First-principles data

Ti3NbO8 [C2/m], uniaxial strain ε = +1.2% along [100] by PBE (remark: doubtful) -> density of states within about 0.4 eV of the Fermi level 0.358 states/eV per atom, spin polarisation near the Fermi level 18.47 %
GaScMgO4 [R3m], (0001) plane strained biaxially by +1.5% by r2SCAN -> calculated smallest direct gap 3.860 eV